[r2SCAN+D3(BJ)-ATM] TiPd2Sn (I4/mmm): density of states within about 0.2 eV of the Fermi energy = 0.495 states/eV per atom, mean Fermi velocity ⟨vF⟩ = 3.172 10⁵ m/s
[HSE] Pd4AgSn (C2/m), (100) surface, slab thickness = 12.6 Å: calculated band gap Eg = 0.00 eV
[rVV10] NbSn2PtS8 (P2/m), 2D sheet, 2 monolayers (remark: doubtful): E_vac − EF = 5.76 eV
[r²SCAN] Ba2Rh (P42/mnm), (110) surface, 10.1 Å film: density of states within about 0.2 eV of the Fermi energy = 1.034 states/eV per atom
[WC] Ta2W (I4/mmm), (001) surface, 4.9 Å film (remark: doubtful: it includes the strain energy of another functional's geometry): specific surface energy = 2.94 J/m2
[EAM (force field)] CoPtPdNi (I-4m2) (remark: without LO-TO splitting): highest-frequency Γ mode without LO–TO splitting = 258 cm-1
[HSE] Ba6Pd2Zn (P-31m), (11-20) surface, slab thickness = 7.9 Å: E_vac − EF = 2.20 eV
[HSE] chalcopyrite ZnSnAs2, Ta atom occupying a Zn lattice site (TaZn), substitution level 1/8 (remark: doubtful): cell spin magnetic moment = 1 Bohr magnetons, maximum spin magnetic moment on a single atom = 0.593 Bohr magnetons